{"formula": "fivefold site of ScF3(100)", "case": "ligand transfer F* + HI → I* + HF, which hands I to a top Sc atom (originally bonded to 5 F), surface unit cell of 1.62 nm²", "xc": "rev-vdW-DF2//r2SCAN+rVV10", "remark": "r2SCAN+rVV10 missed its lab check on barriers; a barrierless path may exist; a higher saddle may lie on the way; the saddle covers only a later part of the step; the saddle covers only part of the step; the saddle may be that of another motion", "reverse barrier (from the adsorbed products) [eV]": 0.10}
{"formula": "biaxially strained H-covered Si(001)-(2×1), ε = +3.0%", "case": "reaction BH3(g) + H* → BH2* + H2(g) (exchange with a surface group; the two bonds swap partners) at a surface Si atom, surface cell area 2.51 nm²", "xc": "ωB97M-V//r2SCAN+rVV10 with a CCSD(T) cluster correction", "remark": "not checked against measurements; a higher saddle may lie on the way; the saddle covers only a later part of the step; the saddle covers only part of the step", "reverse barrier (from the adsorbed products) [eV]": 0.02}
{"formula": "(100) face of germanium in the 2×1 reconstruction, with each dimer passivated by one OH and one H and OH confined to one side of the row", "case": "etch step (*Ge)2(*GeH)Ge(OH) + HBr(g) → (*Ge)2(*GeH)GeBr + H2O(g) (HBr replacing OH), the Ge atom with initial neighbours O 1.80 Å, Ge 2.44 Å, Ge 2.45 Å, Ge 2.52 Å, cleaving its 1.80 Å bond, 1.28 nm² slab cell", "xc": "rev-vdW-DF2//r2SCAN+rVV10", "remark": "r2SCAN+rVV10 missed its lab check on barriers; a higher saddle may lie on the way; the saddle covers only a later part of the step; the saddle covers only part of the step", "reverse barrier (from the adsorbed products) [eV]": 0.54}
{"formula": "Si dangling bond bonded to two O atoms and one Si atom near the interface between SiO2 and Si(110)", "case": "1.4 Å into the amorphous SiO2 from interface 1, total charge 0, reaction: among the atoms of Si• + H2S, a step that breaks S-H and forms Si-H", "xc": "DFT-HSE06", "remark": "one path at one site in one model; a more direct path may be much lower; the products have a lower arrangement; not checked against measurements", "reverse barrier [eV]": 0.34}
{"formula": "β-Si3N4(0001) surface with 6.0 NH2/nm² and 6.0 NH/nm²", "case": "reaction N-H* + B2H6 → N-B2H5* + H2 (first ligand exchange), surface cell area 1.50 nm²", "xc": "RPBE//r2SCAN+rVV10", "remark": "r2SCAN+rVV10 missed its lab check on barriers; a higher saddle may lie on the way; other bonds change too; the saddle covers only a later part of the step; the saddle covers only part of the step", "reverse barrier (from the adsorbed products) [eV]": 1.89}
{"formula": "an O vacancy near the interface of amorphous Al2O3 on amorphous SiO2", "case": "6.1 Å into the amorphous SiO2 from interface 1, total charge 0, reaction: among the atoms of Si-Si + H2O, a step that breaks O-H and forms Si-H", "xc": "DFT-HSE06", "remark": "one path at one site in one model; a more direct path may be much lower; may include a change elsewhere in the stack; the top is that of the reactants' approach, before the bond breaks; the bond breaks after this top; not checked against measurements", "reverse barrier [eV]": 3.46}
{"formula": "GaN(0001) at θ(Cl) = 0.75 ML with respect to top-layer Ga", "case": "ligand transfer Cl* + HCOOH → HCOO* + HCl, which hands HCOO to a top Ga atom (originally bonded to 3 N and 2 Cl), surface unit cell of 1.05 nm²", "xc": "RPBE//r2SCAN+rVV10", "remark": "r2SCAN+rVV10 missed its lab check on barriers; a higher saddle may lie on the way; other bonds change too; the polar slab has an unscreened field", "reverse barrier (from the adsorbed products) [eV]": 0.10}
{"formula": "(0001) surface of LaF3", "case": "ligand transfer F* + MoO2Cl2 → Cl* + MoO2FCl, which hands Cl to a top La atom (originally bonded to 9 F), surface unit cell of 1.33 nm²", "xc": "HSE06-D3(BJ)//r2SCAN+rVV10", "remark": "r2SCAN+rVV10 missed its lab check on barriers; a higher saddle may lie on the way; a lower path may exist; other bonds change too", "reverse barrier (from the adsorbed products) [eV]": 0.27}